DFT results

RbSbS3 in P21
functional: r²SCAN's harmonic phonons, and in part a learned potential's expansion of a structure that it relaxed and DFT didn't
zero-point shift of the gap, with r2SCAN's phonons: -145 meV
shift of the gap at 300 K from the static crystal's, with r2SCAN's phonons: -334 meV
change of the gap with temperature near 300 K, with r2SCAN's phonons: -0.861 meV/K